DFT results

Zn diffusion along the coincidence interface of Cu(111) with bcc Ta(110), 14:10 surface unit cells, twist angle 10.2°, in-plane strain in Ta of 3.1% and -2.7% by RPBE (remark: the same calculation in r2SCAN missed its lab check; an idealized interface) => migration barrier of the Zn_Cu–V_Cu complex in the [-101] direction 0.97 eV, migration barrier of the Zn_Cu–V_Cu complex in the [1-21] direction 0.97 eV